At the AM05+U level, EuBi3 (P4/mmm) (-0.75% biaxial strain in the (001) plane) shows a density of states within about 0.4 eV of the Fermi level of 0.524 states/eV per atom and a largest spin moment on one atom of 6.766 μB.

At the AM05 level, TiNb<sub>5</sub>W<sub>2</sub>C<sub>4</sub> (titanium niobium tungsten carbide) (Pm) shows a density of states within about 0.4 eV of the Fermi level of 0.428 states/eV per atom.